{"compound": "N_O + H near the interface of amorphous SiO2 on amorphous InGaZnO4", "system": "z = 1.1 Å into amorphous InGaZnO4, with z = 0 at interface 2", "method": "HSE", "remark": "one site in one model; the passivant doesn't stay bonded at the defect; includes a wider rearrangement of the stack; an unsure charge correction; this method missed its lab check", "transition level above valence band of amorphous InGaZnO4 (+6/0) [eV]": 1.46}